Compound; Case; Functional; Remark; Result
Si(001)-(2×1):H; "reaction Ge2H6(g) + H* → GeH3* + GeH4(g) (exchange with a surface group; the molecule's Ge atom gives one of its own H atoms to the leaving group, and takes the surface's) at a surface Si atom, surface cell area 2.36 nm²"; transition-state theory on ωB97M-V//r²SCAN+rVV10; "not checked against measurements; a lower path may exist"; "log10 of the rate coefficient in s⁻¹ for crossing the barrier out of the adsorbed state at 800 °C 4.5; log10 of the rate coefficient in s⁻¹ for crossing the barrier out of the adsorbed state at 1000 °C 5.9"
low-cristobalite SiO₂(101) with 4.9 single silanol groups per square nanometre; "reaction O-Hf(NEt2)3* → O-Hf(NEt2)(NEtCHMe)* + HNEt2 (hydrogen transfer between ligands; following O-H* + Hf(NEt2)4 → O-Hf(NEt2)3* + HNEt2; the grafted Hf is bonded to one O and one OH of the surface), surface cell area 1.63 nm²"; transition-state theory on HSE06-D3(BJ)//r²SCAN+rVV10; "not checked against measurements; the products lie above the transition state"; "log10 of k in 1/s for the activated step at a temperature of 100 °C -5.9; log10 of k in 1/s for the activated step at a temperature of 200 °C -1.9; log10 of k in 1/s for the activated step at a temperature of 300 °C 0.7; log10 of k in 1/s for the activated step at a temperature of 400 °C 2.6"
H-covered Si(001)-2×1, with its top two layers of Ge; reaction H* + H* → H2(g) (recombinative desorption) at neighbouring atoms of two dimers in one row (Ge-H and Ge-H), surface cell area 2.36 nm²; transition-state theory on HSE06-D3(BJ)//r²SCAN+rVV10; r2SCAN+rVV10 missed its lab check on barriers; "log10 of k in 1/s for the activated step at a temperature of 400 °C 1.7; log10 of k in 1/s for the activated step at a temperature of 600 °C 4.7; log10 of k in 1/s for the activated step at a temperature of 800 °C 6.5; log10 of k in 1/s for the activated step at a temperature of 1000 °C 7.8"